Simulation summary

Calculations on the aqueous oxidation of the Si-Ge bond of SiH2(GeH3)-GeH3 (a cluster model of SiGe) by HO2⁻ (1 further explicit water, etchant at 1 mol/L, multistep oxidation) with PBE0-D3(BJ)/SMD//B3LYP-D4 (remark: this method missed its lab check; with so few waters the separated reactants lie too high, so the etchant seems too reactive) yield a ΔGRC relative to isolated reactants (T = 25 °C) of 29.5 kJ/mol, a G_rel of the 1st TS (forming Si–O bond, 25 °C, zero at separated reactants) of 36.0 kJ/mol, a ΔG(separated reactants → intermediate adduct) at 25 °C of 4.8 kJ/mol, a ΔG(TS2) vs. separated reactants (Ge–O forming, Si–Ge and O–O breaking, 25 °C) of 28.8 kJ/mol and a Gibbs energy ΔG of the post-reactive complex relative to the reactants at infinite separation (25 °C) of -401.4 kJ/mol. Calculations on the band of the antisymmetric Si-C stretch of CH3 bonded to Si (mixed with the rock of CH3 bonded to Si; 2 modes per cell) at the reacting site after the step Ge-H* + SiMe3(NMe2) → Ge-SiMe3* + HNMe2 on Ge(111), with one H on each top Ge atom (1.2 nm² cell) with PBEsol (remark: the product may have lower forms) yield an intensity-weighted mean harmonic frequency of 669 1/cm. With r²SCAN, we obtain for an H atom (neighbours Zn at 1.60 Å (which has 3 O), Zn at 1.89 Å (4 O); nearest O at 2.78 and 2.78 Å) at an O vacancy holding one H (charge 0; as H on metal; the missing O was bonded to 1 Ga and 2 Zn; nearest metals Zn at 1.7 Å, Ga at 1.8 Å, Zn at 2.1 Å, Zn at 3.1 Å and Zn at 3.2 Å) in amorphous 1:1:4 indium-gallium-zinc oxide (remark: not checked against measurements; a learned potential made the glass; it may ionize in a larger cell; this form is never the stable one in HSE06) an isotropic ¹H HFCC of 150 MHz, a ¹H hyperfine coupling tensor principal component (smallest in magnitude) of 147 MHz, a principal value of A(¹H) with the second-largest magnitude of 148 MHz and a largest-magnitude principal value of the ¹H hyperfine tensor of 155 MHz. With r²SCAN ΔSCF on r²SCAN+rVV10 geometries, we obtain for a Si atom (in SiH; bonded to H, and to 4 W of the surface) of the adsorbed product of the step SiH2* → SiH* + H* (earlier: SiH4 dissociates at its bond to H, then the fragment gives H to the face) on clean W(110) (surface coverage 0.88 nm⁻²) (remark: its lab check passed, but had no case like this; the product may have lower forms) a BE(Si 2p3/2) relative to the Fermi edge with single-line experimental calibration of 98.61 eV.